Calculated properties

r²SCAN+rVV10 run on orthorhombic ThNi3B [No. 74], (010) surface plane, without spin polarization finished: work function = 4.34 eV
r²SCAN+U run on monoclinic Na2Mn(SO4)2 [No. 15] finished: calculated band gap = 5.01 eV
DFT (r2SCAN) run on orthorhombic ScHfGe4 [No. 38], face: (1 0 0), rich: Ge finished: surface energy of the lowest termination of (100) at the Ge-rich limit = 1.17 J/m², work function of the lowest termination of (100) at the Ge-rich limit = 4.16 eV
DFT (r2SCAN) run on Ba2CdO3 [C2/c] finished: volume = 19.2 Å³/atom
r²SCAN+rVV10 run on monoclinic C6H8N4S [No. 14], (101) surface plane finished: surface energy = 0.19 J/m2
r²SCAN+rVV10 run on CuHgInTe3 [Cc] finished: net magnetic moment = 0.00 μB/atom
r²SCAN+rVV10 run on trigonal YCuZnAs2 [No. 156] finished: elongation of the equilibrium shape = 1.05, sphericity of the equilibrium shape = 0.85
r²SCAN, with a whole hole run on rhombohedral Sc2AsS [No. 166], element: S, hole: whole finished: first inflection of the S K edge with a whole hole = 2471.4 eV, first peak of the S K edge with a whole hole = 2472.6 eV, cross-section at the first peak of the S K edge with a whole hole = 0.123 Mb, tallest peak of the S K edge with a whole hole = 2477.8 eV